Simulation summary

Formula, Space group, Case, Theory, Remark, Result
ScCu4Ga, F-43m, -, PET-OMAD-S (machine-learned potential), -, longitudinal sound velocity v_l (polycrystalline) 4.957 km s⁻¹; polycrystalline transverse sound velocity 2.640 km s⁻¹; elastic-constant Debye temperature T_D 369.6 K
BeZn3Te4, P-4m2, -2.4% biaxial strain in the (100) plane, DFT-r2SCAN, -, average volume per atom 26.2 Å³/atom
Zr3Sn2S5Se5, P3m1, -, r²SCAN+D3(BJ), without LO-TO splitting, top zone-centre optical mode 338 cm^-1
LaPtGe3, I4mm, -, PET-OMat-S (machine-learned potential), without LO-TO splitting, top zone-centre optical mode 226 cm^-1
CsAgSnCl6, P312, +6.75% shear strain between [11-20] and [1-100], DFT-PBEsol, -, wavenumber of the lowest-lying optical phonon at the Brillouin zone centre (negative if imaginary) 21.58 cm^-1; ε_∞ (isotropic average) 2.865; zero-frequency electronic refractive index (directional average) 1.692
ScZnAsO, R-3m, -, DFT-PBEsol, -, VRH shear modulus G 52.09 GPa; E_Hill 133.5 GPa; stiffness matrix element C11 162.1 GPa; stiffness matrix element C12 71.63 GPa; stiffness matrix element C13 64.46 GPa; stiffness matrix element C33 194.9 GPa
CaAg2Ge, R-3m, -, LDA+SOC, -, average DOS within approximately ±0.2 eV of the Fermi level 0.288 states/eV per atom; Fermi velocity averaged over the Fermi surface 7.018 10⁵ m/s
Cd2GeSiBi4, I-4, -, DFT-PBEsol, -, formation enthalpy 0.22 eV atom⁻¹
Cu2HgPbS4, I-42m, +1% biaxial strain in the (001) plane, DFT-HSE06, without LO-TO splitting, top zone-centre optical mode 314 cm^-1
Ru2Co3Ag, P4/mmm, -, MS2, -, near-E_F spin polarization -17.10 %; largest local spin magnetic moment μ_spin 1.767 Bohr magnetons
HgMg3S4, P-4m2, -, DFT (LDA), -, electron effective mass 0.22 m0
LaSb2O4Br, P4/mmm, -, DFT (LDA), without LO-TO splitting, top zone-centre optical mode 526 cm^-1
PtPdSi4, P4/mmm, at 10 GPa, DFT-PBEsol, -, wavenumber of the lowest-lying optical phonon at the Brillouin zone centre (negative if imaginary) 83.18 cm^-1
BiSnSbTe4, R3m, -, rev-vdW-DF2, -, formation enthalpy -0.21 eV atom⁻¹
NaGaH2, Cmcm, -, DFT-PBEsol, -, average volume per atom 14.1 Å³/atom
NbMo2, Fmmm, -, DFT-PBEsol, -, polycrystalline transverse sound velocity 3.248 km s⁻¹; elastic-constant Debye temperature T_D 429.9 K
MoN2, P-6m2, at 2.5 GPa, DFT-r2SCAN, -, average volume per atom 9.4 Å³/atom
CdBeSSe, P3m1, -, optB86b-vdW, -, formation enthalpy -0.72 eV atom⁻¹
LaPt2Cd2, I4/mmm, -, MACE-MPA-0 (machine-learned potential), -, B_0 82 GPa
Ba2SrIn2As2P2, Cm, -, PET-MAD-S 1.6 (machine-learned potential), -, average volume per atom 29.3 Å³/atom
TiNbVW, F-43m, "+1.5% biaxial strain in the (001) plane, other dimensions held", r²SCAN+rVV10, -, "average DOS within approximately ±0.2 eV of the Fermi level 1.643 states/eV per atom; Fermi velocity averaged over the Fermi surface 3.759 10⁵ m/s; E_strain 9.220 meV atom⁻¹; average in-plane normal stress (+ tensile, − compressive) 6.039 GPa"
MgCu2Ga, P4/mmm, +1.2% shear strain between [100] and [001], DFT-HSE06, -, wavenumber of the lowest-lying optical phonon at the Brillouin zone centre (negative if imaginary) 78.18 cm^-1
ReOs7, P-6m2, -, LAK, -, average DOS within approximately ±0.4 eV of the Fermi level 0.520 states/eV per atom
MgCd2HgTe4, P-42m, at 4 GPa, DFT-PBEsol, without LO-TO splitting, top zone-centre optical mode 284 cm^-1